First-principles data

amorphous InGaZnO4 (cooled at 270 K/ps), In atom (bonded to 5 O; 2.57 Å from the defect) at interstitial H (charge -1; as H on metal; nearest metals In at 1.8 Å, In at 1.9 Å, In at 2.6 Å, Zn at 3.2 Å and In at 3.6 Å)
functional: r2SCAN meta-GGA
remark: not checked against measurements; a learned potential made the glass; usually not the lowest form at this charge; without the cell's charged background, about 0.2 eV higher per unit of positive charge; with the core hole its sign may differ
initial-state In 1s binding-energy shift (relative to its element's mean in the defect-free film): 0.03 eV
initial-state In 1s binding-energy shift (relative to the same atom without the defect): 0.23 eV

amorphous indium gallium zinc oxide with an atomic ratio of In:Ga:Zn = 3:1:2, In atom (bonded to 4 O and 1 H; to 5 O without the defect; 1.88 Å from the defect) at interstitial H (charge -1; as H on metal; nearest metals Zn at 1.7 Å, In at 1.9 Å, In at 2.8 Å, Zn at 3.0 Å and Zn at 3.2 Å)
functional: r2SCAN meta-GGA
remark: not checked against measurements; a learned potential made the glass; usually not the lowest form at this charge; includes a lasting rearrangement of the glass; without the cell's charged background, about 0.2 eV higher per unit of positive charge; with the core hole its sign may differ
initial-state In 1s binding-energy shift (relative to its element's mean in the defect-free film): 0.42 eV
initial-state In 1s binding-energy shift (relative to the same atom without the defect): 0.12 eV

amorphous indium gallium zinc oxide with an atomic ratio of In:Ga:Zn = 5:1:6, In atom (neighbours O at 2.04, 2.09, 2.09 and 2.12 Å; nearest metal Zn at 3.02 Å; 2.4 Å from the defect) at an O vacancy (charge +2; the missing O was bonded to 2 In and 2 Zn; nearest metals Zn at 2.0 Å, Zn at 2.4 Å, In at 2.4 Å, In at 2.7 Å and Zn at 3.0 Å)
functional: r2SCAN meta-GGA
remark: not checked against measurements; a learned potential made the glass; without the cell's charged background, about 0.2 eV higher per unit of positive charge; with the core hole its sign may differ
initial-state In 1s binding-energy shift (relative to its element's mean in the defect-free film): 0.60 eV
initial-state In 1s binding-energy shift (relative to the same atom without the defect): 0.78 eV

amorphous indium gallium zinc oxide with an atomic ratio of In:Ga:Zn = 3:1:1, In atom (bonded to 5 O; 3.54 Å from the defect) at an O vacancy (charge +2; the missing O was bonded to 2 In and 2 Zn; nearest metals In at 2.2 Å, In at 2.3 Å, Zn at 2.4 Å, Zn at 2.8 Å and Zn at 3.0 Å)
functional: r2SCAN meta-GGA
remark: not checked against measurements; a learned potential made the glass; without the cell's charged background, about 0.2 eV higher per unit of positive charge; with the core hole its sign may differ
initial-state In 1s binding-energy shift (relative to its element's mean in the defect-free film): 0.17 eV
initial-state In 1s binding-energy shift (relative to the same atom without the defect): 0.20 eV

amorphous In-Ga-Zn oxide (In:Ga:Zn = 2:1:1), In atom (bonded to 6 O; 3.14 Å from the defect) at interstitial H (charge -1; as H on metal; nearest metals Zn at 1.7 Å, Zn at 1.8 Å, In at 2.1 Å, In at 3.1 Å and In at 3.3 Å)
functional: r2SCAN meta-GGA
remark: not checked against measurements; a learned potential made the glass; usually not the lowest form at this charge; without the cell's charged background, about 0.2 eV higher per unit of positive charge; with the core hole its sign may differ
initial-state In 1s binding-energy shift (relative to its element's mean in the defect-free film): -0.16 eV
initial-state In 1s binding-energy shift (relative to the same atom without the defect): 0.14 eV

amorphous In-Ga-Zn oxide (In:Ga:Zn = 4:2:3), In atom (bonded to 5 O; 2.78 Å from the defect) at an O vacancy holding one H (charge -1; as H on metal; the missing O was bonded to 1 In, 1 Ga and 1 Zn; nearest metals Zn at 1.8 Å, In at 1.8 Å, In at 2.8 Å, In at 2.9 Å and Ga at 3.1 Å)
functional: r2SCAN meta-GGA
remark: not checked against measurements; a learned potential made the glass; metals trap two of the electrons, and in HSE06 such forms are almost never as stable as charge +1; without the cell's charged background, about 0.2 eV higher per unit of positive charge; with the core hole its sign may differ
initial-state In 1s binding-energy shift (relative to its element's mean in the defect-free film): 0.26 eV
initial-state In 1s binding-energy shift (relative to the same atom without the defect): 0.30 eV

amorphous indium gallium zinc oxide with an atomic ratio of In:Ga:Zn = 10:1:1, In atom (bonded to 5 O; to 6 O without the defect; 2.61 Å from the defect) at interstitial H (charge +1; as a hydroxyl; nearest metals In at 2.5 Å, In at 2.6 Å, In at 2.6 Å, In at 2.9 Å and In at 3.1 Å)
functional: r2SCAN meta-GGA
remark: not checked against measurements; a learned potential made the glass; without the cell's charged background, about 0.2 eV higher per unit of positive charge; with the core hole its sign may differ
initial-state In 1s binding-energy shift (relative to its element's mean in the defect-free film): 0.15 eV
initial-state In 1s binding-energy shift (relative to the same atom without the defect): 0.16 eV

amorphous In-Zn mixed oxide with a molar In-to-Zn ratio of 1:3, In atom (bonded to 5 O; 3.66 Å from the defect) at an O vacancy holding two H (charge 0; as two H on metals; the missing O was bonded to 1 In and 3 Zn; nearest metals Zn at 2.1 Å, Zn at 2.1 Å, Zn at 2.3 Å, In at 2.3 Å and Zn at 3.2 Å)
functional: r2SCAN meta-GGA
remark: not checked against measurements; a learned potential made the glass; with the core hole its sign may differ
initial-state In 1s binding-energy shift (relative to its element's mean in the defect-free film): 0.13 eV
initial-state In 1s binding-energy shift (relative to the same atom without the defect): 0.07 eV

amorphous In-Ga oxide (In:Ga = 3:1), In atom (bonded to 5 O; to 6 O without the defect; 2.52 Å from the defect) at an O vacancy holding one H (charge -1; as H on metal; the missing O was bonded to 3 In and 1 Ga; nearest metals In at 2.1 Å, Ga at 2.2 Å, In at 2.5 Å, In at 2.7 Å and In at 3.7 Å)
functional: r2SCAN meta-GGA
remark: not checked against measurements; a learned potential made the glass; it may ionize in a larger cell; metals trap two of the electrons, and in HSE06 such forms are almost never as stable as charge +1; without the cell's charged background, about 0.2 eV higher per unit of positive charge; with the core hole its sign may differ
initial-state In 1s binding-energy shift (relative to its element's mean in the defect-free film): -0.05 eV
initial-state In 1s binding-energy shift (relative to the same atom without the defect): -0.11 eV

amorphous In-Ga-Zn oxide (In:Ga:Zn = 5:1:3), In atom (bonded to 5 O and 1 H; to 5 O without the defect; 2.30 Å from the defect) at an O vacancy holding two H (charge +2; as one H on metal and a hydroxyl; the missing O was bonded to 3 In and 1 Ga; nearest metals Ga at 1.8 Å, In at 2.3 Å, In at 2.3 Å, In at 2.3 Å and In at 3.5 Å)
functional: r2SCAN meta-GGA
remark: not checked against measurements; a learned potential made the glass; without the cell's charged background, about 0.2 eV higher per unit of positive charge; with the core hole its sign may differ
initial-state In 1s binding-energy shift (relative to its element's mean in the defect-free film): 0.57 eV
initial-state In 1s binding-energy shift (relative to the same atom without the defect): 0.41 eV

amorphous indium gallium zinc oxide with an atomic ratio of In:Ga:Zn = 2:2:1, In atom (bonded to 5 O; to 6 O without the defect; 2.80 Å from the defect) at interstitial H (charge -1; as a hydroxyl; nearest metals In at 2.5 Å, In at 2.7 Å, Ga at 2.8 Å, In at 2.8 Å and In at 2.9 Å)
functional: r2SCAN meta-GGA
remark: not checked against measurements; a learned potential made the glass; metals trap two of the electrons, and in HSE06 such forms are almost never as stable as charge +1; without the cell's charged background, about 0.2 eV higher per unit of positive charge; with the core hole its sign may differ
initial-state In 1s binding-energy shift (relative to its element's mean in the defect-free film): 0.25 eV
initial-state In 1s binding-energy shift (relative to the same atom without the defect): -0.32 eV

amorphous In-Zn mixed oxide with a molar In-to-Zn ratio of 2:1, In atom (bonded to 5 O; to 6 O without the defect; 3.28 Å from the defect) at interstitial H (charge -1; as H on metal; nearest metals Zn at 1.7 Å, In at 1.8 Å, Zn at 3.0 Å, In at 3.2 Å and In at 3.3 Å)
functional: r2SCAN meta-GGA
remark: not checked against measurements; a learned potential made the glass; usually not the lowest form at this charge; without the cell's charged background, about 0.2 eV higher per unit of positive charge; with the core hole its sign may differ
initial-state In 1s binding-energy shift (relative to its element's mean in the defect-free film): 0.05 eV
initial-state In 1s binding-energy shift (relative to the same atom without the defect): -0.04 eV